DFT (LDA) gives GaTaO4 in I4_1md (remark: doubtful: it includes the strain energy of another functional's geometry) a ΔHf of -2.8 eV/atom.
DFT-PBEsol predicts that ordered In2.5Ga0.5N2Sb in Cm has a ΔHf of 0.1 eV/atom.
MACE-MPA-0 (machine-learned potential) gives VPtS2Se2 in C2/m (remark: doubtful: it includes the strain energy of another functional's geometry) a ΔHf of -0.5 eV/atom.
DFT-HSE06 predicts that Cs4BeP2 in R-3m has a ΔHf of -0.4 eV/atom.
BEEF-vdW predicts that ordered Cd0.5Mg0.375Zn0.125S0.25Te0.75 in Cm (remark: doubtful: it includes the strain energy of another functional's geometry) has a ΔHf of -0.7 eV/atom.
DFT-PBEsol predicts that Al2B4SbAs5 in Cm has a ΔHf of 0.1 eV/atom.
DFT (LDA) gives MnAu6Ag2 in C2/m (remark: doubtful: it includes the strain energy of another functional's geometry) a ΔHf of 0.0 eV/atom.
DFT-r2SCAN gives RuNi3Si2 in Pmc21 a ΔHf of -0.5 eV/atom.
rVV10 gives PtInF6 in C2/m a ΔHf of -1.8 eV/atom.
DFT-PBEsol predicts that TaAu2Cu in P4mm has a ΔHf of 0.0 eV/atom.
AM05 gives Cs3Rb2AuBiSb in R3m (remark: doubtful: it includes the strain energy of another functional's geometry) a ΔHf of -0.4 eV/atom.
DFT-HSE06 gives Cr2Pd3Pt3 in Fmmm (remark: doubtful: it includes the strain energy of another functional's geometry) a ΔHf of -0.3 eV/atom.
DFT-HSE06 predicts that ScZr8 in P6/mmm (remark: doubtful: it includes the strain energy of another functional's geometry) has a ΔHf of 0.0 eV/atom.
vdW-DF3-opt2 gives Ir2Si in Pnma (remark: doubtful: it includes the strain energy of another functional's geometry) a ΔHf of -0.4 eV/atom.
DFT-r2SCAN predicts that RhCo2Ni in P3m1 (remark: doubtful: it includes the strain energy of another functional's geometry) has a ΔHf of 0.0 eV/atom.
PET-OMat-S (machine-learned potential) predicts that In5SnSbAs2Te in P1 has a ΔHf of -0.2 eV/atom.
DFT-PBEsol predicts that Ba2TeH2 in I4/mmm has a ΔHf of -1.1 eV/atom.
r2SCAN+SOC gives ordered CuCNTe0.25Se0.25S0.5 in Cm (remark: doubtful: it includes the strain energy of another functional's geometry) a ΔHf of 0.2 eV/atom.
r2SCAN-L gives Y3Au2Ge4 in C2/m (remark: doubtful: it includes the strain energy of another functional's geometry) a ΔHf of -0.7 eV/atom.
DFT-PBEsol predicts that BaSiGe in P2_13 has a ΔHf of -0.5 eV/atom.
DFT-PBEsol predicts that CdSnAsSb in Cc has a ΔHf of 0.0 eV/atom.
r2SCAN+D3(BJ) gives MgYScPd3 in I4/mmm a ΔHf of -0.8 eV/atom.
DFT-PBEsol gives Rh2Pt7 in P-31m a ΔHf of 0.0 eV/atom.
DFT-r2SCAN predicts that KIn2ClBr2 in I4/mmm has a ΔHf of -1.3 eV/atom.
DFT-r2SCAN predicts that ScHfIrCu in F-43m has a ΔHf of -0.7 eV/atom.
N12 gives MoNiAs in P-62m (remark: doubtful: it includes the strain energy of another functional's geometry) a ΔHf of -0.4 eV/atom.
rMS-RPBEl predicts that TiSTe in P2/m (remark: doubtful: it includes the strain energy of another functional's geometry) has a ΔHf of -1.0 eV/atom.
SevenNet-0+D3(BJ) (machine-learned potential) predicts that LaFI2 in P6_3/mmc has a ΔHf of -2.7 eV/atom.
DFT (LDA) gives MoNi2Cu in P4/mmm (remark: doubtful: it includes the strain energy of another functional's geometry) a ΔHf of 0.0 eV/atom.
MACE-MPA-0 (machine-learned potential) predicts that CaBiO2I in I4mm has a ΔHf of -2.0 eV/atom.
PET-OMAD-S (machine-learned potential) gives MgY2Ga2 in P4/mbm a ΔHf of -0.6 eV/atom.
DFT-HSE06 gives ordered TaNiGe0.5Si0.5 in Pmc2_1 (remark: doubtful: it includes the strain energy of another functional's geometry) a ΔHf of -0.6 eV/atom.